{"formula": "L12 ZrPt3", "sg": "Pm-3m", "case": "-1.5% biaxial strain in the (001) plane", "xc": "HSE06", "remark": "without LO-TO splitting", "highest zone-center phonon frequency [cm-1]": 183}
{"formula": "Mg2Zr2Hg", "sg": "I4/mmm", "xc": "PBEsol", "theoretical band gap [eV]": 0.00}
{"formula": "AuGaZr", "sg": "P63mc", "xc": "r2SCAN", "density of states within about 0.2 eV of the Fermi level [states/eV per atom]": 0.281, "energy relative to the F-43m structure [meV/atom]": -38.62}
{"formula": "C4HfMoSi2", "sg": "P3m1", "xc": "SOGGA11", "remark": "doubtful: the average over energy may be far from the value at the Fermi level itself, and can even change the other way", "density of states within about 0.2 eV of the Fermi level [states/eV per atom]": 0.331}
{"formula": "As3Hf2S", "sg": "P4mm", "xc": "r2SCAN", "volume [Å³/atom]": 18.5}
{"formula": "In2BP3", "sg": "I-4m2", "xc": "rev-vdW-DF2", "bulk modulus [GPa]": 78}
{"formula": "GaMgSe2Te2Tl", "sg": "C2", "case": "+3% shear strain between [001] and [010]", "xc": "LDA", "theoretical smallest direct gap [eV]": 0.527}
{"formula": "Ca2Ge3Pd2Ru2Si", "sg": "C2", "xc": "PET-OMat-S (machine-learned potential)", "transverse speed of sound in a polycrystal [km/s]": 2.814, "elastic Debye temperature [K]": 354.3}